[transition-state theory on rev-vdW-DF2//r2SCAN+rVV10 (no better than guessing on published processes)] clean TiN(100) versus NH2/NH-terminated amorphous Si3N4 (4.3 and 4.3 nm⁻², respectively), initial uptake of (1-ethyl-1,4-cyclohexadiene)(ethylbenzene)ruthenium after the inhibitor aniline (100 Pa; a full layer wherever it stays), precursor at 10 Pa (remark: this method missed its lab check on sticking probabilities; first steps on ideal surfaces, not a film's selectivity; one patch of a glass that a learned potential made; the limits are for a further step that takes 1 s or no time; the slab has a lower form; this approach missed its lab check on selectivity; uptake on Si3N4 is rough; uptake on TiN(100) is rough): lower limit of log10 of the uptake rate on TiN(100) over that on Si3N4 at 150 °C = -58.1, lower limit of log10 of the uptake rate on TiN(100) over that on Si3N4 at 250 °C = -46.8, lower limit of log10 of the uptake rate on TiN(100) over that on Si3N4 at 350 °C = -39.1, upper-bound log10 uptake-rate ratio TiN(100)/Si3N4 at 150 °C = -52.1, upper-bound log10 uptake-rate ratio TiN(100)/Si3N4 at 250 °C = -42.6, upper-bound log10 uptake-rate ratio TiN(100)/Si3N4 at 350 °C = -36.1